DFT results

- ordered AlSb$_{0.125}$As$_{0.875}$ (space group F$\bar{4}$3m, cubic), B$_{As}$ center, ordered alloy, Wyckoff position 4b, coordinated by 4 Al at an average distance of 2.48 Å: DFT (r2SCAN) net atomic charge of B from Bader analysis, defect charge state -2 -2.97 e
- Aurivillius-phase SrBi2Ta2O9 (space group Cmc21), B on O's site, on the 8b site with 1 Ta neighbours at a mean 1.89 Å: DFT (r2SCAN) net atomic charge of B from Bader analysis, defect charge state +5 2.40 e, net atomic charge of B from Bader analysis, defect charge state -3 -1.21 e